Simulation summary

GGA-PBEsol gives Cl diffusion along the coincidence-site-lattice interface between Cu(111) and β-Si3N4(0001) (9:1 surface unit cells, twist angle 0°, in-plane strain in Si3N4 of -0.3% and -0.3%) (remark: the same calculation in r2SCAN missed its lab check; an idealized interface; may depend on the cell's width) an activation energy difference relative to bulk diffusion, along the easiest direction of -0.05 eV and an activation enthalpy of s·δ·D_gb relative to volume diffusion, lowest-energy direction of -1.44 eV.